{"formula": "Hf2TiS4Se2", "sg": "Cm", "case": "+0.5% biaxial strain in the (001) plane", "xc": "vdW-DF-C09", "calculated band gap [eV]": 0.28}
{"formula": "Bi2GaIn", "sg": "Pmm2, No. 25", "xc": "WC", "calculated band gap [eV]": 0.00}
{"formula": "gallium orthovanadate", "sg": "Cmcm, No. 63", "case": "uniaxial [100] strain of +0.75%", "xc": "DD-RSH-CAM", "calculated band gap [eV]": 6.32}
{"formula": "NiAs-type scandium monotelluride", "case": "uniaxial [11-20] strain of -1.6%", "xc": "MS2", "calculated band gap [eV]": 0.00}
{"formula": "In2SrBa2As4", "sg": "C2/m, No. 12", "xc": "Hartree-Fock", "calculated band gap [eV]": 5.79}
{"formula": "GaPdRhNi", "sg": "F-43m, No. 216", "case": "ε_biax = +2% in the (001) plane, all other strains zero", "xc": "TM", "calculated band gap [eV]": 0.00}
{"formula": "C4H20B4Cl2N2O6", "sg": "P-1, No. 2", "case": "+2.4% strain along [010], no Poisson relaxation", "xc": "rVV10", "calculated band gap [eV]": 3.80}
{"formula": "Ba3Au2Zn2P4", "sg": "P-3m1", "case": "at 6 GPa", "xc": "HSE", "calculated band gap [eV]": 0.00}
{"formula": "Zn3STe2", "sg": "C222, No. 21", "case": "ε_biax = -2.25% in the (001) plane, all other strains zero", "xc": "HSEsol", "calculated band gap [eV]": 1.20}
{"formula": "Re2TiS4Se2", "sg": "P3m1, No. 156", "case": "at 1 GPa", "xc": "optB88-vdW", "calculated band gap [eV]": 0.00}
{"formula": "TlGeBiI6", "sg": "P312, No. 149", "case": "lattice parameters set to CsGeBiI6 values", "xc": "HSE", "calculated band gap [eV]": 2.75}
{"formula": "Pd2YSb", "sg": "P63/mmc, No. 194", "xc": "r²SCAN", "calculated band gap [eV]": 0.00}